wurtzite AlN (P63mc), C on N's site next to Hf on Al's site, charge -1, spin 1/2, about Cs symmetry, nucleus: Al with 4 N at 1.85 to 1.90 Å, 3.2 Å from the atom with the most spin, mean of 2 alike by PBEsol on HSE06 geometries => ²⁷Al nuclear quadrupole coupling constant (NQCC) 2.12 MHz, local spin population from Voronoi analysis 0.009 electrons
θ-Al2O3, F_O-F_O associate, charge +1, spin 1/2, on the O site with 3 Al at a mean 1.83 Å and the O site with 3 Al at a mean 1.79 Å, about C1 symmetry, nucleus: Al with 3 O at 1.75 to 1.80 Å and 1 F at 1.98 Å, 2.71 Å from the atom with the most spin by HSE06 hybrid DFT (remark: this charge is never the stable one) => ²⁷Al nuclear quadrupole coupling constant (NQCC) 17.7 MHz, ηQ 0.41, local spin population from Voronoi analysis 0.237 electrons, PAW-sphere s spin population of the atom 0.039 electrons, integrated p spin density inside the atomic PAW sphere 0.048 electrons, d-orbital spin population in the atom's PAW sphere 0.018 electrons